When Li3Nb4VO12 [P1] is calculated with r2SCAN+U, the mean Bader effective charge Q_B of Li is 0.91 e, the mean Bader effective charge Q_B of Nb is 2.77 e, the mean Bader effective charge Q_B of V is 1.62 e and the mean Bader effective charge Q_B of O is -1.29 e.
When SrAgF4 [I41/a] is calculated with r²SCAN, the mean Bader effective charge Q_B of Ag is 1.24 e, the mean Bader effective charge Q_B of Sr is 1.73 e and the mean Bader effective charge Q_B of F is -0.74 e.
When Nb2RuPd [P4/mmm] is calculated with r²SCAN, the mean Bader effective charge Q_B of Nb is 0.98 e, the mean Bader effective charge Q_B of Ru is -0.91 e and the mean Bader effective charge Q_B of Pd is -1.06 e.
When Ca2InSn [Fm-3m] is calculated with r²SCAN, the mean Bader effective charge Q_B of Ca is 1.32 e, the mean Bader effective charge Q_B of In is -1.08 e and the mean Bader effective charge Q_B of Sn is -1.56 e.
We ran r2SCAN+rVV10 on PuI2F [R3m] and found that its mean Bader effective charge Q_B of Pu is 1.98 e, its mean Bader effective charge Q_B of I is -0.58 e and its mean Bader effective charge Q_B of F is -0.82 e.
We ran r²SCAN on Ti5BSb3 [P63/mcm] and found that its mean Bader effective charge Q_B of Ti is 1.19 e, its mean Bader effective charge Q_B of B is -1.62 e and its mean Bader effective charge Q_B of Sb is -1.44 e.
When ordered Na0.75Li0.25I [Cmmm] is calculated with r2SCAN+rVV10, the mean Bader effective charge Q_B of Na is 0.86 e, the mean Bader effective charge Q_B of Li is 0.92 e and the mean Bader effective charge Q_B of I is -0.88 e.
When Ag3ZnAl3 [R3m] is calculated with r²SCAN, the mean Bader effective charge Q_B of Ag is -1.05 e, the mean Bader effective charge Q_B of Zn is -0.49 e and the mean Bader effective charge Q_B of Al is 1.22 e.